First-principles data

Task: estimate the GGA-PBEsol result for Pd₅Zn₃ (Cmmm, #65).
Answer: density of states within about 0.2 eV of the Fermi energy 0.364 states/eV per atom

Q: What does vdW-DF give for TiSnS₂Se₂ (C2/m, #12) (+1.6% (100) biaxial strain, out-of-plane dimension fixed)?
A: The density of states within about 0.2 eV of the Fermi energy is 0.252 states/eV per atom.

Task: estimate the LDA result for PdSn₆ (P4/mmm, #123) (remark: doubtful).
Answer: density of states within about 0.2 eV of the Fermi energy 0.395 states/eV per atom

Q: What does r²SCAN give for V₃Mo₂ (R3̄m, #166) (uniaxial [112̄0] strain of +3%, laterally clamped)?
A: The density of states within about 0.2 eV of the Fermi energy is 0.926 states/eV per atom, the energy relative to the unstrained structure is 11.41 meV per atom and the stress along the uniaxial loading direction (positive for tension) is 8.009 GPa.

Task: estimate the HSE12 result for Re₃Ir (Pm3̄m, #221) ((001) plane strained biaxially by -1%).
Answer: density of states within about 0.2 eV of the Fermi energy 0.442 states/eV per atom and mean Fermi velocity ⟨vF⟩ 8.932 10⁵ m/s

Task: estimate the HSE result for Y₆In₂N (Fm3̄m, #225) (remark: doubtful).
Answer: density of states within about 0.2 eV of the Fermi energy 0.630 states/eV per atom

Q: What does LDA give for Au₂LiSb (P4/mmm, #123)?
A: The density of states within about 0.2 eV of the Fermi energy is 0.380 states/eV per atom and the mean Fermi velocity ⟨vF⟩ is 7.081 10⁵ m/s.

Q: What does MS-PBEl give for In₂GaP₂As (Immm, #71) (at 10 GPa)?
A: The density of states within about 0.2 eV of the Fermi energy is 0.450 states/eV per atom.

Q: What does r²SCAN give for RuAu4Cu3 (Pmmm)?
A: The density of states within about 0.2 eV of the Fermi energy is 0.410 states/eV per atom.

Q: What does SOGGA give for Cu₃SbTe₄ (I4̄2m, #121)?
A: The density of states within about 0.2 eV of the Fermi energy is 0.360 states/eV per atom.

Task: estimate the HSE result for Zn₂In₂GaGe (P1, #1) ((001) plane strained biaxially by -1.6%) (remark: doubtful: this method may have relaxed the cell to another structure than the given one).
Answer: density of states within about 0.2 eV of the Fermi energy 0.305 states/eV per atom, energy relative to the unstrained structure 3.491 meV per atom and half-trace of the in-plane stress tensor (compression negative) -1.602 GPa

Q: What does GGA-PBEsol give for Mn₆CN₂ (P3̄1m, #162)?
A: The density of states within about 0.2 eV of the Fermi energy is 0.802 states/eV per atom, the spin polarization ratio near the Fermi energy is 11.07 %, the maximum atom-resolved spin moment is 1.828 μB, the MCA energy (positive for easy-axis anisotropy) is 0.054 meV per atom, the K_MCA (> 0 for an easy axis) is 0.929 MJ/m³ and the orbital magnetic moment of the most magnetic element is 0.011 μB.

Task: estimate the HSE result for Co₂SiGe (P2₁, #4) (fixed Ru₂SiGe cell).
Answer: density of states within about 0.2 eV of the Fermi energy 0.159 states/eV per atom

Task: estimate the r²SCAN result for BaCo2Si (P63/mmc) (-3.6% biaxial strain in the (0001) plane).
Answer: density of states within about 0.2 eV of the Fermi energy 0.432 states/eV per atom, spin polarization ratio near the Fermi energy 15.31 % and maximum atom-resolved spin moment 1.613 μB

Task: estimate the HSE result for Mg₃Au₄Al (I4/mmm, #139).
Answer: density of states within about 0.2 eV of the Fermi energy 0.211 states/eV per atom

Task: estimate the r²SCAN result for VCu₃ (P6₃/mmc, #194).
Answer: density of states within about 0.2 eV of the Fermi energy 0.897 states/eV per atom and maximum atom-resolved spin moment 2.223 μB